Q: What does DD-PBE0 on HSE06 geometries give for interstitial ruthenium in c-Si (charge +1, spin 1/2, about D2d symmetry, nucleus: Si with 4 Si at 2.36 Å, 6.11 Å from the atom with the most spin, mean of 8 alike) (remark: the isotropic part lacks core polarization)?
A: The A<sub>iso</sub>(²⁹Si) is -1.44 MHz and the b(²⁹Si) (A∥ = a + 2b) is -0.74 MHz.

Task: estimate the DD-PBE0 on HSE06 geometries result for interstitial titanium in 4H-SiC (4H polytype, charge 0, spin 1, about Cs symmetry, nucleus: Si with 4 C at 1.80 to 1.98 Å and 1 Ti at 2.20 Å, 2.2 Å from the atom with the most spin) (remark: the ground state is unsure; the isotropic part lacks core polarization).
Answer: A<sub>iso</sub>(²⁹Si) 11.7 MHz and b(²⁹Si) (A∥ = a + 2b) -0.85 MHz